r2SCAN gives Au at the Σ13 (320)[001] symmetric tilt grain boundary in fcc Cu (substituting on the most open Cu site, one solute atom per 0.69 nm²) (remark: this method missed its lab check) a segregation energy from a substitutional site in bulk Cu (negative if bound) of -0.65 eV.

ωB97M-V/C-PCM//B3LYP-D4 gives Si–O bond cleavage by aqueous F⁻ in the low-k organosilicate cluster model Si(CH₃)(OH)₂-OSiH₃ (2 added explicit waters, c(etchant) = 1 mol/L, along the associative path) (remark: this method missed its lab check; the change with temperature is unreliable) a log10 of the Eyring rate per bond in s⁻¹ (80 °C, 1 mol/L of etchant) of 4.3.

PBEsol (partly with r2SCAN force constants) + T-matrix gives a P-on-O substitution (P_O) in corundum (Al₂O₃) (in the q = -1 charge state) (remark: not checked against measurements; the defect's scattering is probably a little low; a charged defect's resonance can depend on the cell's size) a lowest resonant phonon-scattering frequency (sharp or broad, from the scattering phase shifts) of 4.7 THz.

HISS gives an O dangling bond (backed by one Al) near the interface of amorphous Al₂O₃ on monolayer WSe₂ (1.1 Å into the amorphous Al2O3 from interface 2, total charge 0, reaction: O-H + H′2 → O-H′ + HH′) (remark: one path at one site in one model; not checked against measurements) an energy of the initial state relative to the neutral passivated site alone and H2 in the gas of 0.05 eV, an energy of the transition state relative to the neutral passivated site alone and H2 in the gas of 1.89 eV and an energy of the final state relative to the neutral passivated site alone and H2 in the gas of 0.05 eV.

r2SCAN-D4//ωB97X-D3(BJ) gives the reactant complex of the gas-phase protolysis Co(Me-amd)2 + N2H4 → Co(Me-amd)(NH2NH) + HMe-amd (quartet; HMe-amd: N,N'-dimethylacetamidine, Me-amd: N,N'-dimethylacetamidinate) (remark: not checked against measurements) an enthalpy at 298 K relative to the separated reactants of -53.4 kJ/mol.

r2SCAN ΔSCF on r2SCAN+rVV10 geometries gives a Mo atom (bonded to 6 F, and to O of the surface) of intact adsorbed MoF6 on clean (010) surface of β-Ga₂O₃ (θ = 0.73 nm⁻²) (remark: not checked against measurements; the surface is metastable, as it has a lower form; partly dissociated, with a bond stretched by over 18%; at best metastable, as a reacted form is lower; a bond of the surface opens; less sure, as electrons probably drifted into a level that the hole pulls down; less sure for a transition metal in a compound) a core-level Mo 3d5/2 binding-energy shift (relative to Mo bonded to 6 F in gaseous MoF6) of -3.94 eV and a final-state (screening) part of the Mo 3d5/2 shift (relative to Mo bonded to 6 F in gaseous MoF6) of -2.33 eV.

ωB97X-D3(BJ) predicts that the reactant complex of the gas-phase protolysis Sc(Me-amd)Cp2 + HCl → ScCp2Cl + HMe-amd (singlet; HMe-amd: N,N'-dimethylacetamidine, Me-amd: N,N'-dimethylacetamidinate) has an entropy at 298 K and 1 bar relative to the separated reactants of -160.7 J/(mol K) and a total Hirshfeld charge on the first reactant's atoms of 0.12 e.

ωB97M-V//ωB97X-D3(BJ) gives the product complex of the gas-phase protolysis RuOF4 + HN(CH3)2 → RuO(N(CH3)2)F3 + HF (total electron spin 0) (remark: not checked against measurements) an enthalpy at 298 K relative to the separated reactants of -132.8 kJ/mol.

r2SCAN+rVV10 predicts that Ti impurity at the coincidence-matched Mo(110)/bilayer-graphene heterointerface (area per solute 1.12 nm², commensurate at 16:22 surface cells, twist angle of 6.2°, in-plane strains of -0.1% and -2.6% in the graphene) (remark: not checked against measurements; an idealized interface, with no sites tried inside the graphene) has a segregation energy from a substitutional site in bulk Mo (negative if bound) (most stable site) of -0.60 eV.

r2SCAN+rVV10 gives the etch step (*O)3Si(NH2) + HF(g) → (*O)2SiF(NH2) + *OH (HF breaking the Si-O back bond) on (101) face of α-cristobalite SiO₂ carrying 4.9 NH₂ per nm² (periodic slab with a lateral area of 1.63 nm²) (remark: the saddle covers only a later part of the step; the surface is metastable, as it has a lower form) a zero-point correction to the activation barrier (from the adsorbed state) of 0.05 eV and a zero-point correction to the transition-state energy (relative to the separated reactants) of 0.12 eV.

PBEsol ΔSCF on HSE06 geometries predicts that an In atom (bonded to 5 O at 2.05 to 2.15 Å; 2.3 Å from the defect's centre; 2.1 Å into the amorphous InGaZn4O7 from the interface) at an O vacancy (charge +2; 1.4 Å into the amorphous InGaZn4O7 from the interface) in a stack of amorphous InGaZn₄O₇ with an amorphous Al₂O₃ overlayer (remark: atoms' shifts narrowly missed their lab check; one small model of the interface) has a core-level In 3d binding-energy shift (relative to the same atom without the defect) of 0.61 eV, an initial-state part of the In 3d shift (relative to the same atom without the defect) of 0.67 eV and a final-state (screening) part of the In 3d shift (relative to the same atom without the defect) of -0.06 eV.

r2SCAN+rVV10 on rev-vdW-DF2 geometries gives an ordered monolayer of the alkyne C20H38 (R-C≡CH → RCC* + ½ H2, R = octadecyl) on bare Ni(111) surface (5.5 × 10¹⁴ molecules/cm², 2 per cell) (remark: not checked against measurements; uncertain by about 0.2 μB) a change in the ferromagnetic slab's spin moment on coating of -1.1 μB per molecule.

r2SCAN+rVV10 predicts that a single Co adatom on θ-TaN(0001) carrying a complete NH layer on the next N sites (remark: this method missed its lab check on metal adatoms; the program warned about an electronic state; the slab's magnetism may be an artefact; an idealized termination) has an adsorption energy from the free atom (negative if bound) of -2.953 eV.

PBEsol predicts that a periodically repeated stack of (001)-oriented TiO₂ and HfO₂ layers on a common anatase lattice (5 and 1 cation planes in turn, stress-free, space group C2, the ideal anatase cell's axes a ≤ b, single domain at 0 K and fixed strain) (remark: the same calculation in r2SCAN+rVV10 missed its lab check; functionals disagree on whether it's polar; the cell is polar, so this may be a frozen ferroelectric's response; its symmetry isn't settled) has a permittivity between fields of ±1 MV/cm (normal to the layers) of 25.3, a polarization induced by 1 MV/cm (normal to the layers) of 2.15 μC/cm² and an energy density stored at 1 MV/cm (normal to the layers) of 1.08 J/cm³.

HSE06 gives Be on Sc's site in cubic Sc2O3 [Ia-3] (on the 24d site with 6 O neighbours at a mean 2.12 Å) a distance from the Be atom to its nearest neighbour, O (charge +3) of 1.59 Å, a displacement of the Be atom from the lattice site (charge +3) of 0.86 Å, a distance from the Be atom to its nearest neighbour, O (charge +1) of 1.64 Å, a displacement of the Be atom from the lattice site (charge +1) of 0.67 Å, a distance from the Be atom to its nearest neighbour, O (charge -1) of 1.60 Å and a displacement of the Be atom from the lattice site (charge -1) of 0.82 Å.

transition-state theory on r2SCAN+rVV10 gives the reaction AlMe2(OiPr) → AlMe(OiPr)* + Me* (dissociative adsorption) on bare HfO₂(-111) (monoclinic) (periodic cell with a 1.31 nm² cross section) (remark: this method missed its lab check on barriers; a lower path may exist) a log10 of the rate constant of crossing the barrier in s⁻¹ (from the adsorbed state, 100 °C) of 4.6, a log10 of the rate constant of crossing the barrier in s⁻¹ (from the adsorbed state, 200 °C) of 6.3, a log10 of the rate constant of crossing the barrier in s⁻¹ (from the adsorbed state, 300 °C) of 7.4 and a log10 of the rate constant of crossing the barrier in s⁻¹ (from the adsorbed state, 400 °C) of 8.2.

HSE06 gives a Cr-on-B substitution (Cr_B) in c-BN (charge 0, spin 3/2, about C2v symmetry, nucleus: B with 4 N at 1.53 to 1.59 Å, 2.55 Å from the atom with the most spin, mean of 4 alike) (remark: in a test radical the isotropic part was over 25% off the all-electron value) an isotropic ¹¹B hyperfine coupling a of 3.96 MHz and an axial ¹¹B hyperfine coupling b (A∥ = a + 2b) of 1.49 MHz.

rev-vdW-DF2 predicts that an ordered monolayer of the sulfonic acid C8H18O3S (R-SO3H → RSO3* + H*, R = octyl, H* on a surface anion) on bare RuO2(110) (3.4 molecules per nm², 2 per cell) (remark: this kind of calculation missed its lab check; r2SCAN+rVV10's magnetism here may be an artefact; such tilts were far too large; without spin, though the layer may be magnetic) has a mean tilt of the tails from the surface normal of 53.5 degrees.

r2SCAN+rVV10 on r2SCAN geometries predicts that the recoil ejection of MoS from the surface of initially bare Mo(110), then modified (added S: 4.8 per nm²) (kick along the outward normal to the group MoS as a whole with ligands that it shared with its neighbours, which has 10 Mo-Mo, 1 Mo-S and 2 S-Mo bonds to the surface and whose Mo lies 1.74 Å below the highest atom, 0.84 nm² cell at 0 K) (remark: the same calculation in r2SCAN missed its lab check on differences between elements' cohesive energies) has a frozen-atom removal energy (to take neutral MoS far away with every atom frozen) of 10.78 eV.

r2SCAN+rVV10 predicts that a single Pt adatom at a close-packed step of Pt(100) (remark: the program warned about an electronic state) has a distance to the nearest Pt atom (at the step's foot) of 2.59 Å, a Bader charge (at the step's foot) of -0.04 e and a magnitude of its Hirshfeld spin moment (at the step's foot) of 0.00 μB.

TASK on r2SCAN geometries predicts that AlAs (F-43m) with a substitutional silicon concentration of 1.4×10²¹ cm⁻³ (6.25% of the arsenic sublattice) (periodic neutral impurities, r2SCAN lattice of the undoped host, spin-orbit coupling neglected) (remark: not checked against measurements; the mass is rough, as the band is strongly mixed) has a band velocity relative to the undoped band's (corrected for the array's band folding, at the Fermi surface) of 1.02.

PBEsol on HSE06 geometries predicts that a Pd-on-Zn substitution (Pd_Zn) in wurtzite ZnO (charge 0, spin 1, about Cs symmetry, nucleus: Zn with 4 O at 1.96 to 1.99 Å, 3.12 Å from the atom with the most spin, mean of 2 alike) has a quadrupole coupling eQVzz/h of ⁶⁷Zn of -4.24 MHz and a net spin on the atom (in its Voronoi cell) of 0.007 electrons.

r2SCAN+rVV10 predicts that the reaction Pd(NMe3)* + NMe3(g) → Pd(NMe3)2* at a top Pd atom (originally bonded to 4 Cl) on alpha-PdCl₂(110) (lateral cell area of 1.55 nm²) (remark: not checked against measurements; a state may be metastable) has a reaction energy of the ligand's uptake of -0.54 eV.

HSE06 predicts that a La–W defect pair (La_Hf–W_Hf) in ordered Hf₀.₅Zr₀.₅O₂ [Pc, No. 7] (polar orthorhombic phase, Hf and Zr in alternate (001) planes, charge -1, spin 1, about C1 symmetry, nucleus: Zr with 7 O at 2.01 to 2.34 Å, 3.44 Å from the atom with the most spin) (remark: hardly checked against measurements for such a metal; the isotropic part lacks core polarization) has an axial ⁹¹Zr hyperfine coupling b (A∥ = a + 2b) of -0.44 MHz.